First-principles data

rev-vdW-DF2 gives Al(EtCp)(CH3) adsorbed on Al/Co-terminated CoAl(110) a d(Al_ads–Co_surf), shortest of 2.44 Å, a minimum Al(ads)-Al(surf) bond distance of 2.54 Å, a d(C_ads–Co_surf), shortest of 2.06 Å, a d(C_ads–Al_surf), shortest of 2.23 Å, a max. Al-C bond length (adsorbate) of 2.25 Å and a longest C-C bond length in the adsorbate of 1.52 Å.
rev-vdW-DF2 predicts that AlCl/Co(0001) has a d(Al_ads–Co_surf), shortest of 2.41 Å and an internal Al-Cl bond length of the adsorbate of 2.10 Å.